6H-Ta2SrBa3O9
functional: r2SCAN+rVV10
crystal density: 6.83 g/cc
energy above the convex hull of competing phases: 8 meV per atom
cohesive energy E_c: 6.72 eV per atom

RhTi2H2 (I4/mmm, #139)
functional: PBE
crystal density: 6.66 g/cc
energy above the convex hull of competing phases: 91 meV per atom
cohesive energy E_c: 4.67 eV per atom
Fermi-level density of states: 0.57 per eV per atom

Nb2BP (P63/mmc, #194)
functional: PBE
ΔH_f: -0.87 eV per atom

Tl2CdPtPd2 (Cmmm, #65)
functional: r2SCAN
net spin moment: 0.00 μB per atom

NbBO4 (I41/amd, #141)
functional: r2SCAN
highest zone-centre vibrational wavenumber excluding the longitudinal-optical (LO) shift: 986 cm^-1
frequency of the most intense Raman mode in the 700–1400 cm⁻¹ range: 969 cm^-1
Raman scattering efficiency of the strongest peak in the 700–1400 cm⁻¹ range: 480.0 10⁻⁹ per cm and steradian
combined scattering efficiency of all Raman peaks from 700 to 1400 cm⁻¹ (longitudinal optical phonons omitted): 841.1 10⁻⁹ per cm and steradian
area of the most intense Raman band in the 700–1400 cm⁻¹ range as a percentage of the full-spectrum area: 32 %

Pt2CsSe3 (R-3m, #166), spin-unpolarized
functional: r2SCAN+rVV10
crystal density: 7.54 g/cc
cohesive energy E_c: 4.28 eV per atom

Bi2Cd2Sr (P-3m1, #164)
functional: HSE06 with spin-orbit coupling
SOC-included electronic gap at the HSE06 level: 0.00 eV
E_inv (HSE06, negative for inverted bands): -0.81 eV
topological gap (HSE06): 0.00 eV

Rh6MnLi4P6 (Im-3m, #229)
functional: a learned potential, at 300 K with vibrations, on a structure that the potential relaxed and DFT didn't
finite-temperature volume V at 300 K (MLIP, vibrations included): 13.45 Å³/atom

RbS3 (C2)
functional: DD-r2SCANH with spin-orbit coupling
smallest vertical gap relative to the band gap E_g, both from DD-r2SCANH: 0.07 eV

ZnRuLu2 (P4/mmm, #123)
functional: r2SCAN
ΔH_f: -0.49 eV per atom

Cs2LiAlCl6 (Fm-3m)
functional: PBEsol
net spin moment: 0.00 μB per atom

Re2CrTi (Fm-3m, #225)
functional: PBE
crystal density: 13.86 g/cc
energy above the convex hull of competing phases: 30 meV per atom
cohesive energy E_c: 6.47 eV per atom
Fermi-level density of states: 0.63 per eV per atom

SrSb3 (Pm-3m, #221)
functional: r2SCAN+rVV10
energy width of the hyperbolic regime: 0.00 eV
C*: 6
L*: 91
red–green coordinate a*: 0.00
b*: 6
lowest principal plasma energy: 7.15 eV

ThTe4 (P4/nmm, #129)
functional: rev-vdW-DF2
volume per atom: 31.9 Å³/atom

Mn3SmSb3 (Cmcm, #63)
functional: r2SCAN
remark: 4f moments left out
highest magnetic moment on any atom: 4.22 Bohr magnetons
saturation magnetisation μ_0M_s: 0.00 T
FM stabilisation energy against the most favourable competing order: -92 meV per magnetic atom

Li6NBr3 (R-3, #148)
functional: HSE06+D3
ΔH_f: -1.23 eV per atom